Computed values

Within r2SCAN+rVV10, N_1 on clean GaN(10-10) is found to have an adatom–Ga bond length (shortest) at the lowest-barrier diffusion transition state of 1.91 Å, a height above the topmost atom of the clean surface at the saddle point of the lowest-barrier hop of 1.82 Å, a QTAIM (Bader) charge at the saddle point of the lowest-barrier hop of -0.52 e and an absolute Hirshfeld spin moment of the adatom at the saddle point of the easiest hop of 1.66 μB.